First-principles data

formula  space group  case  method  remark  result
V5Al intermetallic  Cmmm  under 20 GPa pressure  DFT-r2SCAN  -  lowest ω_opt(Γ) (< 0 if imaginary) 165.9 cm-1
Zr2Cu3 intermetallic  P4/nmm  -  MACE-MPA-0 (machine-learned potential)  -  lowest ω_opt(Γ) (< 0 if imaginary) 53.10 cm-1
Ag4Br3I  Pm-3m  -  DFT (LDA)  -  average volume per atom 22.9 Å³/atom
Sr2Ga3Al5 intermetallic  P-4m2  -  PET-MAD-S 1.6 (machine-learned potential)  -  incompressibility 54 GPa
strontium copper gold oxide (Sr2CuAuO4)  P4/mmm  -  DFT-r2SCAN  -  magnetic moment 0.03 μ_B/atom
RbNaLiAs  R3m  -  PET-OMat-S (machine-learned potential)  -  lowest ω_opt(Γ) (< 0 if imaginary) 55.18 cm-1
francium gold bromide (Fr4AuBr3)  Cmmm  -  DFT-r2SCAN  -  harmonic mean of the directional hole effective masses 1.722 m_e
AlBP2  P-4m2  +1% biaxial strain parallel to (001)  DFT-r2SCAN  -  strain energy 2.110 meV per atom; average in-plane stress (tensile positive) 2.147 GPa
HfPb2  P4/nmm  on the lattice of HfSb2  revTPSS  -  average DOS within approximately ±0.2 eV of the Fermi level 0.625 states/eV per atom
hexagonal diamond Si  P63/mmc  -  DFT (LDA)  -  lowest ω_opt(Γ) (< 0 if imaginary) 95.51 cm-1
gallium aluminum nitride (GaAl2N3)  P3m1  under 1.5 GPa pressure  DFT-r2SCAN  without LO-TO splitting  highest Γ-point phonon frequency 805 cm-1
Y4InAl intermetallic  P-6m2  -  HSE12  -  average DOS within approximately ±0.2 eV of the Fermi level 0.892 states/eV per atom; arithmetic mean of the Voigt and Reuss shear moduli 25.77 GPa; polycrystalline Young's modulus (Hill) 67.41 GPa; elastic modulus C11 90.17 GPa; elastic modulus C12 66.46 GPa; elastic modulus C13 26.66 GPa
Zr6CB5  P4/mmm  -  TM  -  average volume per atom 14.2 Å³/atom
scandium sulfide (Sc2S)  P-3m1  ε_[1-100] = +1.2%, uniaxial  WC  -  calculated bandgap energy 0.00 eV
Cd5S3Se2  I-4m2  ε_[001] = +1%, uniaxial  DFT-PBEsol  -  average volume per atom 26.1 Å³/atom
TiAu4 intermetallic  I4/m  -  PET-OMat-S (machine-learned potential)  without LO-TO splitting  highest Γ-point phonon frequency 188 cm-1
RbMgZnBO3Br2  R3  -  mBEEF  -  electron effective mass m* 0.48 m_e
Mg4AuAl intermetallic  I422  -  DFT-PBEsol  -  lowest ω_opt(Γ) (< 0 if imaginary) 99.57 cm-1; ab-plane electron-phonon resistivity at room temperature 10.15 uOhm cm; phonon-limited resistivity along the c axis at room temperature 8.852 uOhm cm; electron-phonon interaction constant lambda 0.387; conduction-electron mean free path at room temperature 12.47 nm
KNa4CuO2Se  P4/mmm  -  N12  -  elastic Debye temperature θ_D 310.1 K
Zn4Si3GeN8  P1  under 1.5 GPa pressure  r²SCAN+SOC  -  calculated direct band gap 3.676 eV
PbZn4S3Se2  C2/m  -  DFT-PBEsol  -  enthalpy of formation -0.49 eV/atom
VRe  Pm-3m  -  DFT (LDA)  -  average DOS within approximately ±0.2 eV of the Fermi level 0.480 states/eV per atom; average Fermi velocity 5.339 10⁵ m/s
LaMgZn2Al2 intermetallic  P-3m1  -  MACE-MPA-0 (machine-learned potential)  -  elastic modulus C44 32.43 GPa; Voigt-Reuss-Hill Poisson ratio ν_VRH 0.254; longitudinal sound velocity v_l (polycrystalline) 4.998 km/s; isotropic aggregate V_S 2.872 km/s; elastic Debye temperature θ_D 345.4 K
potassium lithium gallium fluoride (K2LiGaF6)  Fm-3m  -  DFT-r2SCAN  -  calculated direct band gap 7.512 eV